PBEsol run on MgY2 in I4/mmm, #139, under biaxial strain of +1.5% in the (100) plane finished: near-Fermi-level density of states (DOS, window half-width ≈ 0.2 eV) = 1.510 states/eV per atom, ⟨v_F⟩ = 1.949 10⁵ m/s, E_strained − E_unstrained = 2.777 meV atom⁻¹, half-trace of the in-plane stress tensor (compression negative) = 0.924 GPa
r²SCAN run on Cd2HgZnS4 in P1, #1 finished: density ρ = 5.353 g/cc, average distance from each atom to its closest neighbor = 2.440 Å, unit-cell parameter a = 7.782 Å, lattice parameter b = 7.822 Å, c = 8.169 Å
r²SCAN run on Sc3In3TiSe8 in R-3m, #166 finished: mean atomic volume = 26.0 Å^3/atom
LDA run on MnFe3Si4 in R3 finished: near-Fermi-level density of states (DOS, window half-width ≈ 0.2 eV) = 0.863 states/eV per atom, degree of spin polarisation around E_F = -10.83 %, maximum atom-resolved spin moment = 0.316 Bohr magnetons
HSE06 run on vanadium monotelluride (VTe) in Cmcm, #63, under biaxial strain of -1% in the (001) plane finished: theoretical band gap = 0.51 eV
r²SCAN run on wolframite-type MgWO4 in P2/c, -1% uniaxial strain along [010] (remark: doubtful: two programs disagree under PBEsol) finished: hole conductivity effective mass (directional harmonic mean) = 2.416 m_e
mBEEF run on MnTiVSe4 in Cm, spins parallel finished: near-Fermi-level density of states (DOS, window half-width ≈ 0.4 eV) = 0.499 states/eV per atom, degree of spin polarisation around E_F = 11.70 %, maximum atom-resolved spin moment = 4.029 Bohr magnetons
r²SCAN run on La4Te3 in R-3m finished: density ρ = 6.104 g/cc, average distance from each atom to its closest neighbor = 3.223 Å, unit-cell parameter a = 4.454 Å, c = 44.58 Å, d_avg (La site to first-shell neighbours) = 3.231 Å
HSE06 run on Mn2Fe3Pt2Ni in Pmm2, #25, 3 GPa (remark: not the ground state; doubtful: it relaxed to a cell whose proportions differ from the given one's by over 8%) finished: near-Fermi-level density of states (DOS, window half-width ≈ 0.2 eV) = 0.228 states/eV per atom, degree of spin polarisation around E_F = -9.76 %, maximum atom-resolved spin moment = 4.202 Bohr magnetons
HSE06+D3 run on ZrSn2PtSe8 in P2/m, #10, 4 GPa finished: theoretical min. direct gap = 0.886 eV
EAM (force field) run on FeCo4Cu3 in Pmmm, #47, under biaxial strain of +3% in the (100) plane finished: E_strained − E_unstrained = 5.805 meV atom⁻¹, half-trace of the in-plane stress tensor (compression negative) = 2.280 GPa
PBEsol run on Cs2PbZn2S4 in C2/m, #12, under biaxial strain of -0.8% in the (001) plane finished: mean atomic volume = 26.5 Å^3/atom